{"formula": "Al2 Ba1 O7 Sb2", "sg": "R32, No. 155", "case": "gap: HSE06, wavelength: 589, thickness: 500", "xc": "an independent-particle absorption spectrum (r²SCAN, shifted to HSE06's gap)", "calculated absorption onset offset E_onset − E_g [eV]": 0.29, "index of refraction at 589 nm": 1.85, "birefringence at 589 nm": 0.101}
{"formula": "Co1 Cs1 P1", "sg": "P4/nmm, No. 129", "xc": "r²SCAN+rVV10", "net magnetic moment μ [μ_B/atom]": 0.19}
{"formula": "AcN", "sg": "Fm-3m", "xc": "r²SCAN", "shear modulus [GPa]": 63, "tensile modulus [GPa]": 159}
{"formula": "Al2 Co3 Fe1", "sg": "P4/mmm, No. 123", "case": "(103) facet", "xc": "r²SCAN", "vacuum work function [eV]": 4.89}